formula & space group & case & functional & calculated band gap [eV] & lab value \\
\hline
B2 FeCo & - & pressure: 10 GPa & DFT (r2SCAN) & 0.00 & FeCo (phase not stated) at ambient pressure: band gap 0 eV (metallic, no gap) \\
BiInO2Te & I4mm & - & DFT (r2SCAN) & 0.00 & - \\
cubic GaMn$_{3}$ & Fm-3m & under uniaxial strain of +1.5% in the [110] direction & DFT (r2SCAN) & 0.00 & unstrained GaMn3 (tetragonal DO22, I4/mmm): band gap 0 eV (a metal, no gap) \\
AlCuAgPt & Pmmm & under uniaxial strain of -1% in the [010] direction & DFT (PBEsol) & 0.00 & - \\